Simulation summary

With r2SCAN+rVV10, we obtain for Dy-BTC (C9H3DyO6) a hydrostatic bulk modulus of 25.7 GPa.
Calculations on monoclinic Bi4TeS5 (C2/m) with r2SCAN+rVV10 yield a hydrostatic bulk modulus of 19.3 GPa.
With r2SCAN, we obtain for orthorhombic Ba2GaSi (Amm2) a hydrostatic bulk modulus of 27.6 GPa.
With r2SCAN, we obtain for tetragonal Sc4TiPd5 (P4/mmm) a hydrostatic bulk modulus of 126 GPa.
With r2SCAN, we obtain for Ni3Ir2Zn2 (C2/m) a hydrostatic bulk modulus of 197 GPa.
Calculations on monoclinic C7H4CdN4O3 (P2_1/c) with r2SCAN+rVV10 yield a hydrostatic bulk modulus of 23.4 GPa.
Calculations on monoclinic C4H8ErNO8 (P2_1) with r2SCAN+rVV10 yield a hydrostatic bulk modulus of 35.8 GPa.
With r2SCAN+rVV10, we obtain for monoclinic BiAsO3 (P2_1/m) a hydrostatic bulk modulus of 25.1 GPa.